First-principles data

CoScTe in F-43m, cubic was studied in r²SCAN, where its ΔE_f equals -0.8 eV per atom.